Simulation summary

the reaction Ni(Me-amd)* → Ni* + Me-amd* on Al/Ni-terminated NiAl(110) precovered with 4.3 CN per nm², 0.94 nm² cell, Me-amd: N,N'-dimethylacetamidinate | rev-vdW-DF2 (remark: the saddle has no imaginary mode on a rigid slab; the layer rearranges into a higher form than its reference, and a lower one may exist; the search may have missed a lower arrangement of the layer) | length of the breaking Ni-N bond in the transition state: 2.42 Å | Q_ads^TS (Bader, net): -0.45 e | zero-point energy correction to the forward activation energy: 0.00 eV
reaction Ni(Me-amd)* + H* → Ni* + HMe-amd* on Ni/Si-terminated NiSi(111), HMe-amd: N,N'-dimethylacetamidine, Me-amd: N,N'-dimethylacetamidinate | rev-vdW-DF2 (remark: the saddle is only one stage's, and another may be higher; DFT didn't follow the whole path) | length of the breaking Ni-N bond in the transition state: 1.98 Å | forming N-H bond distance at the TS: 1.39 Å | rigid-slab imaginary frequency at the first-order saddle point, given as a positive number: 1084 cm⁻¹ | Q_ads^TS (Bader, net): -0.60 e | zero-point energy correction to the forward activation energy: -0.04 eV
the reaction Ni(CH3N(CH3)CH2CHN(CH3)CH3)Cl2* → NiCl2* + CH3N(CH3)CH2CHN(CH3)CH3* on Ni-terminated δ-Ni2Si(100) (axes b < a < c) | rev-vdW-DF2 (remark: the barrier may be far too high, as the path may not begin at the reactant's lowest pose) | length of the breaking Ni-N bond in the transition state: 2.51 Å | rigid-slab imaginary frequency at the first-order saddle point, given as a positive number: 66 cm⁻¹ | Q_ads^TS (Bader, net): -0.71 e | zero-point energy correction to the forward activation energy: 0.01 eV